crystal; symmetry; system; functional; remark; result; expt.
H4 Mn1 O5 P2; Cc, No. 9; -; r²SCAN+U+rVV10; -; net spin moment 0.00 μ_B/atom; -
YRu2Si2; I4/mmm; -; r2SCAN meta-GGA; -; "calculated density 6.97 g/cc; energy relative to competing phases -171 meV atom⁻¹; atomisation energy per atom 6.18 eV atom⁻¹; DOS at EF 0.42 per eV per atom"; -
Sr2TiGeO6; Fm-3m; -; r2SCAN meta-GGA; -; bulk modulus 194 GPa; -
TiCrCo2Si2; Pmn21; -; DFT (PBEsol); -; "G 115 GPa; Young's modulus E 290 GPa"; -
I2 Nb34 Rb2 Sb9 Te4; Imm2, No. 44; -; r²SCAN+rVV10; -; calculated band gap 0.00 eV; -
Ca2 Cl31 Dy15 I16; P1, No. 1; -; optB86b-vdW; -; "calculated density 4.33 g/cc; energy relative to competing phases 66 meV atom⁻¹"; -
Al2 Bi1 O6 Y1; R3, No. 146; ion: Cu, by: interstitial, directions: 1; a search for hops corrected in HSE06 (with a learned potential, which alone relaxed some or all structures); here with no correction for the supercell's size; lowest barrier to long-range interstitial Cu migration with the HSE06 hybrid functional 1.13 eV; -
Ag14 Cd6 Ga1 Gd1 Se14 Sn6 Te14; P1, No. 1; -; r²SCAN+rVV10; the magnetic order is undecided; net spin moment 0.12 μ_B/atom; -
Ga1 In5 Pt3 Rb1; P3m1, No. 156; -; r²SCAN+rVV10; -; volume per atom 24.0 Å^3/atom; -
RbKPdTeO5; P21/m; -; r2SCAN meta-GGA; -; "G 27 GPa; Young's modulus E 73 GPa"; -
Co1 La16 Ni7 O32; P2/m, No. 10; -; r²SCAN+U; -; "maximum local moment m_max 2.47 Bohr magnetons; saturation magnetization 0.02 T; energy of the lowest non-ferromagnetic order relative to the ferromagnetic state -115 meV per magnetic atom"; -
Ag1 In1 Re2 Ta2 Ti2; Pmma, No. 51; -; r2SCAN meta-GGA; -; bulk modulus 156 GPa; -
In2 Lu1 Ni1; Cmcm, No. 63; (010)-oriented surface; r2SCAN meta-GGA; -; r2SCAN-calculated energy of nondissociative adsorption of CH4 -0.27 eV; -
Cd3 Hg1 Te4; I-42m, No. 121; -; r²SCAN+rVV10; -; bulk modulus 43 GPa; -
ZnAl2P2S; Pmn21; -; HSE06 hybrid DFT; -; calculated band gap 2.60 eV; -
Ge1 O5 Sc2; Pnma, No. 62; (100)-oriented surface; r2SCAN meta-GGA; -; surface energy 1.10 J/m2; -
Mg2Hg2TeSe3; C2; -; r²SCAN+rVV10; -; E_form -0.76 eV atom⁻¹; -
F3 O3 Sb1 Se1; C2/m, No. 12; (001)-oriented surface; r²SCAN+rVV10; -; valence band maximum below the vacuum level 9.15 eV; -
Au1 In1 Zr1; F-43m, No. 216; -; DFT-LDA; -; "calculated density 10.37 g/cc; energy relative to competing phases -26 meV atom⁻¹"; -
Al2 K1 Na1 Se2 Te2; C2/c, No. 15; (11-1)-oriented surface, against: water; r²SCAN+rVV10; "about 0.6 eV more on a face of like energy; a learned potential puts a cut that couldn't be used 0.15 J/m² lower"; "semilocal IP 4.79 eV; EA (semi-local DFT) 2.27 eV"; -
AcGe; Cmcm; -; r2SCAN meta-GGA; -; "calculated density 8.22 g/cc; atomisation energy per atom 4.50 eV atom⁻¹; DOS at EF 0.544 per eV per atom"; -
Fe2W3O12; Pbcn; -; r²SCAN+U; -; calculated band gap 3.09 eV; -
Cd1 Mg1 S2; P-4m2, No. 115; (112)-oriented surface; r2SCAN meta-GGA; -; valence band maximum below the vacuum level 6.51 eV; -
Ru2 Si2 Sr1; I4/mmm, No. 139; (001)-oriented surface; r2SCAN meta-GGA; -; surface energy 1.11 J/m2; -
Os2 Re2 Y1 Zr1; C2/m, No. 12; -; r2SCAN meta-GGA; -; "G 75 GPa; Young's modulus E 203 GPa"; -
La1 Lu3 O16 Pa4; P-4m2, No. 115; -; HSE06 hybrid DFT; -; E_form -3.83 eV atom⁻¹; -
YAlO3; Pnma; (121) surface; r2SCAN meta-GGA; -; valence band maximum below the vacuum level 6.65 eV; -
Bi6 Cl6 Mo1 O9; Pc, No. 7; -; r²SCAN+D4; -; E_form -1.56 eV atom⁻¹; -
Cu1 Ga2 Li4 S8 Sb1; P-42m, No. 111; -; HSE06 with spin-orbit coupling; -; spin–orbit lowering of the HSE06 gap Eg 0.01 eV; -
Ga4 N16 Sb3 Ta1 Zn8; P1, No. 1; (1-10)-oriented surface; r2SCAN meta-GGA; may be polar; surface energy 1.48 J/m2; -
As1 Hf6 Sc3 Te23 Ti3; P3, No. 143; -; r2SCAN meta-GGA; -; E_form -0.96 eV atom⁻¹; -
dinickel phosphide (Ni2P); Pnma, No. 62; -; r2SCAN meta-GGA; -; E_form -0.47 eV atom⁻¹; Ni2P (P-62m): formation enthalpy = -44 kcal/mol (298 K)